Calculated properties

Q: What does HSE06 hybrid DFT give for YI3 (space group P63/m) (remark: doubtful: it relaxed to a cell whose proportions differ from the given one's by over 8%)?
A: The computed min. direct gap is 3.267 eV.

Q: What does HSE06 hybrid DFT give for Ga₄Al₂N₅P (space group Cm) (external pressure of 2 GPa)?
A: The computed min. direct gap is 1.099 eV and the median of the energy distribution of optical transitions is 7.880 eV.

Task: estimate the MS-PBEl result for NaAgI6 (space group P-1) (+1.5% biaxial strain in the (001) plane).
Answer: computed min. direct gap 0.660 eV

Task: estimate the r2SCAN+D3(BJ) result for C₁₃H₁₂N₂O₂ (space group P-1) ((001)-plane biaxial strain: +2.4%).
Answer: computed min. direct gap 2.615 eV

Task: estimate the GAM result for C₁₆H₁₀ZnN₄O₂ (space group P-1) (under uniaxial strain of +2.4% in the [100] direction).
Answer: computed min. direct gap 2.637 eV

Q: What does HSE06 hybrid DFT give for CaPb2Te3 (space group Immm)?
A: The computed min. direct gap is 1.881 eV and the reciprocal of the direction-averaged inverse hole effective mass is 0.178 m_0.

Q: What does HSE06 hybrid DFT give for In₂Ga₃P₄Sb (space group Cm)?
A: The computed min. direct gap is 1.409 eV.

Q: What does HSE06 hybrid DFT give for stannite Cu₂CdSiTe₄ ((110)-plane biaxial strain: +2.4%)?
A: The computed min. direct gap is 1.080 eV, the reciprocal of the direction-averaged inverse hole effective mass is 0.242 m_0, the E(ε) − E(0) is 9.140 meV per atom and the average of the two in-plane principal stresses (tension taken as positive) is 2.133 GPa.